DFT results

We ran transition-state theory on r²SCAN+rVV10 on one CH4 molecule in GeS2 glass (diffusion bottleneck in a single cell, its center 2.38 Å from the closest atom of the guest-free glass, closest contact d(H–S) = 2.37 Å) (remark: not checked against measurements; a learned potential made the glass; the top is approximate, as no saddle converged; uncertain by an order of magnitude or more; a real film may be far more permeable) and found that its log_10 of the 25 °C dilute-gas permeability through that cell, expressed in mol s⁻¹ m⁻¹ Pa⁻¹ is -30.7, its log_10 of the 200 °C dilute-gas permeability through that cell, expressed in mol s⁻¹ m⁻¹ Pa⁻¹ is -24.9 and its log_10 of the 400 °C dilute-gas permeability through that cell, expressed in mol s⁻¹ m⁻¹ Pa⁻¹ is -21.8.
When one Xe atom in normal-density amorphous SiO2 generated by bond switching (at one cell's bottleneck, in a ring of 7 Si and 7 O atoms, centred 2.21 Å from the nearest atom of the undisturbed glass, closest contact Xe to O 2.74 Å) is calculated with transition-state theory on r²SCAN+rVV10 (remark: not checked against measurements; the glass is a bond-switching model; uncertain by an order of magnitude or more; a real film may be far more permeable), the log_10 of the 25 °C dilute-gas permeability through that cell, expressed in mol s⁻¹ m⁻¹ Pa⁻¹ is -53.2, the log_10 of the 200 °C dilute-gas permeability through that cell, expressed in mol s⁻¹ m⁻¹ Pa⁻¹ is -38.9, the log_10 of the 400 °C dilute-gas permeability through that cell, expressed in mol s⁻¹ m⁻¹ Pa⁻¹ is -31.7 and the log_10 of the 900 °C dilute-gas permeability through that cell, expressed in mol s⁻¹ m⁻¹ Pa⁻¹ is -24.4.
We ran transition-state theory on r²SCAN on r²SCAN+rVV10 geometries on one Cl2 molecule in amorphous SiO2 containing one OH for every six silicon atoms (simulated as Si36O75H6) (remark: not checked against measurements; the glass is a bond-switching model; may hold only below about 10^3 Pa; uncertain by an order of magnitude or more; a real film may be far more permeable; in some cells a lower path may be missing, or counted from a lower form of the glass) and found that its base-10 logarithm of the dilute-gas permeability P in mol/(m s Pa) at 25 °C, median across 5 cells is -44.8.
When one HF molecule in amorphous As2Se3 (at one cell's bottleneck, centred 2.19 Å from the nearest atom of the undisturbed glass, closest contact H to Se 2.60 Å) is calculated with transition-state theory on r²SCAN+rVV10 (remark: not checked against measurements; a learned potential made the glass; may hold only below about 10^3 Pa; the gas only turns or shifts at the saddle; a lower path may be missing; uncertain by an order of magnitude or more; a real film may be far more permeable), the log_10 of the 25 °C dilute-gas permeability through that cell, expressed in mol s⁻¹ m⁻¹ Pa⁻¹ is -15.3.